formula, symmetry, functional, net moment [μB per atom]
As3 Co2 Sb3, R-3, r2SCAN+rVV10, 0.00
Zn4HfTe6, P-3m1, DFT (r2SCAN), 0.00
Hg32Be6GeTcSe40, P-4, r2SCAN+rVV10, 0.00
Ru1 Si1 Sr1, P4/nmm, DFT (PBEsol), 0.00
Pt1 Sb4 Sc4, P-43m, DFT (r2SCAN), 0.00
Sc3IrIn5, P-62m, DFT (r2SCAN), 0.00
In2S3, I41/amd, DFT (r2SCAN), 0.00
O7 Pb1 V2, P-31c, r2SCAN+U, 0.00
Hf1 Rh1, Cmcm, DFT (r2SCAN), 0.00
K2 Li9 Nb12 O24 Rb1, P-31m, DFT (r2SCAN), 0.00
Hf1 In1 Ru1, I4mm, DFT (r2SCAN), 0.00
TaRu8Rh19, P3m1, DFT (r2SCAN), 0.00
W2Te3Se, P3m1, r2SCAN+rVV10, 0.00
In1 Li1 Mg3 Te5, P1, r2SCAN+rVV10, 0.00
Li1 Na1 O1, Pnma, DFT (r2SCAN), 0.00
Hf2Zr2C3, C2/m, DFT (r2SCAN), 0.00